Simulation summary

At the ωB97X-D3(BJ) level, the gas-phase oxidative addition CoCp(CO) + CH3CH2I → Co(C2H5)CpI(CO) shows a Co partial charge in the first reactant (Hirshfeld scheme) of 0.15 e, a C–I interatomic distance for the bond undergoing reaction in the second reactant of 2.13 Å, a Mayer bond order of the reacting C-I bond in the second reactant of 1.03 and a reaction-site C charge in the second reactant from Hirshfeld population analysis of -0.08 e.
According to ωB97X-D3(BJ), the gas-phase reaction CoCp(CO) + SiH3OH → CoH(OSiH3)Cp(CO) (second reactant: a molecular model of a lone silanol, in its smallest model; surface modeled: silica) has a Co partial charge in the first reactant (Hirshfeld scheme) of 0.15 e, a H–O interatomic distance for the bond undergoing reaction in the second reactant of 0.96 Å and a Mayer bond order of the reacting H-O bond in the second reactant of 0.94.